Calculated properties

DFT-PBE gives Ag₂AuSn (Fm3̄m) a density of electronic states g(E) within roughly 0.2 eV on either side of the Fermi level of 0.277 states/eV per atom and a mean Fermi velocity ⟨v_F⟩ of 11.10 10⁵ m/s.
rVV10 gives Ga₂NP (P3̄m1) (lattice fixed to that of Al₂NP) a density of electronic states g(E) within roughly 0.2 eV on either side of the Fermi level of 0.306 states/eV per atom and a mean Fermi velocity ⟨v_F⟩ of 9.667 10⁵ m/s.